Crystal; Space group; Functional; Remark; Energy relative to the pyrite structure [meV/atom]
RuS2; Pnnm; r2SCAN+rVV10; doubtful: it includes the strain energy of another functional's geometry; 38.52